Al<sub>2</sub>Ba<sub>4</sub>NaB<sub>8</sub>O<sub>18</sub>Cl<sub>3</sub> (P4<sub>2</sub>nm) was studied in DFT-r2SCAN, where its absolute value of eQV_zz/h at the barium nucleus equals 53.2 MHz, its highest ν<sub>NQR</sub>(Ba) equals 30.1 MHz, its V<sub>zz</sub>(Al) equals -0.53 ×10²¹ V/m², its asymmetry parameter η of the Al EFG tensor equals 0.71, its absolute value of eQV_zz/h at the aluminum nucleus equals 1.90 MHz and its highest ν<sub>NQR</sub>(Al) equals 0.526 MHz.
Within r2SCAN+rVV10, CsNaTiSe3 (Cmcm) is found to have an absolute value of eQV_zz/h at the sodium nucleus of 0.899 MHz, a highest ν<sub>NQR</sub>(Na) of 0.484 MHz, a V<sub>zz</sub>(Ti) of 0.79 ×10²¹ V/m², an asymmetry parameter η of the Ti EFG tensor of 0.65, an absolute value of eQV_zz/h at the titanium nucleus of 4.73 MHz and a highest ν<sub>NQR</sub>(Ti) of 0.970 MHz.
K2EuCuCl6 (I4/mmm) was studied in r2SCAN+rVV10, where its nearest-neighbour Cu–Cl distance equals 2.36 angstrom, its nearest-neighbour Eu–Cl distance equals 2.69 angstrom and its nearest-neighbour K–Cl distance equals 3.58 angstrom.
Within DFT-r2SCAN, LaY3Rh4 (R-3m) is found to have a nearest-neighbour Y–Rh distance of 2.90 angstrom and a nearest-neighbour La–Rh distance of 3.01 angstrom.